Crystal & Theory & Remark & E$_{ads}$ (vs. isolated atom, negative = bound) [eV] \\
\hline
a single Al adatom on Al(111) with Mn in a quarter of its top layer & r²SCAN+rVV10 & this method missed its lab check on metal adatoms; the adatom is metastable, as it's lower once it enters or rearranges the surface; the adatom is partly embedded, or the surface buckles under it; the added element's arrangement is assumed & -2.680 \\